{"formula": "Ni2IrSn", "sg": "P4/mmm, no. 123", "xc": "DFT-r2SCAN", "minimum Ni–Ir interatomic distance [Å]": 2.69, "minimum Ni–Sn interatomic distance [Å]": 2.69}
{"formula": "IrCuZn4", "sg": "Cmcm, no. 63", "xc": "DFT-r2SCAN", "minimum Cu–Zn interatomic distance [Å]": 2.43, "minimum Ir–Zn interatomic distance [Å]": 2.59}
{"formula": "C13H7Cl3O3", "sg": "P-1, no. 2", "xc": "r²SCAN+rVV10", "minimum C–H interatomic distance [Å]": 1.08, "minimum C–O interatomic distance [Å]": 1.21, "smallest carbon–carbon separation d_min [Å]": 1.37, "minimum C–Cl interatomic distance [Å]": 1.76}
{"formula": "BaAu", "sg": "Pm-3m, no. 221", "xc": "DFT-r2SCAN", "minimum Ba–Au interatomic distance [Å]": 3.45}
{"formula": "ordered Ba4.5Ca1.5La2Fe4O15", "sg": "P1, no. 1", "xc": "r²SCAN+U", "minimum Fe–O interatomic distance [Å]": 1.84, "minimum Ca–O interatomic distance [Å]": 2.30, "minimum La–O interatomic distance [Å]": 2.35, "minimum Ba–O interatomic distance [Å]": 2.57}
{"formula": "Na3Ag2Cl6", "sg": "R-3m, no. 166", "xc": "r²SCAN+rVV10", "minimum Ag–Cl interatomic distance [Å]": 2.55, "minimum Na–Cl interatomic distance [Å]": 2.77}
{"formula": "V6IrGa", "sg": "Amm2, no. 38", "xc": "DFT-r2SCAN", "smallest vanadium–vanadium separation d_min [Å]": 2.54, "minimum V–Ga interatomic distance [Å]": 2.55, "minimum V–Ir interatomic distance [Å]": 2.58}
{"formula": "ThNp3S4", "sg": "Cmmm, no. 65", "xc": "DFT-r2SCAN", "minimum Np–S interatomic distance [Å]": 2.81, "minimum Th–S interatomic distance [Å]": 2.85}
{"formula": "Rb2LaScSe4", "sg": "P2/m, no. 10", "xc": "r²SCAN+rVV10", "minimum Sc–Se interatomic distance [Å]": 2.76, "minimum La–Se interatomic distance [Å]": 2.98, "minimum Rb–Se interatomic distance [Å]": 3.34}
{"formula": "Ni7Zn2Ga3", "sg": "Fmmm, no. 69", "xc": "DFT-r2SCAN", "minimum Ni–Ga interatomic distance [Å]": 2.46, "smallest nickel–nickel separation d_min [Å]": 2.48, "minimum Ni–Zn interatomic distance [Å]": 2.48}
{"formula": "NaBaLaH6", "sg": "P3, no. 143", "xc": "DFT-r2SCAN", "minimum La–H interatomic distance [Å]": 2.37, "minimum Na–H interatomic distance [Å]": 2.40, "minimum Ba–H interatomic distance [Å]": 2.68}
{"formula": "YMg5Rh", "sg": "Cmcm", "xc": "DFT-r2SCAN", "minimum Mg–Rh interatomic distance [Å]": 2.73, "minimum Y–Rh interatomic distance [Å]": 2.95, "smallest magnesium–magnesium separation d_min [Å]": 3.03}